Simulation summary

compound & space group & theory & mixing enthalpy with respect to P2/c ZnWO4 and P2/c MgWO4 [meV atom⁻¹] \\
\hline
MgZn3W4O16 & C2 & r2SCAN & -0.254 \\